Calculated properties

We ran HSE06 on F at an interstitial site complexed with substitutional Ga in diamond-cubic Ge (space group Fd-3m) (experimental cell, Q = 0, pseudo-Cs symmetry (strictly C1)) and found that its F-Ge bond distance at the defect in the 64-site cell with one k-point is 1.847 Å.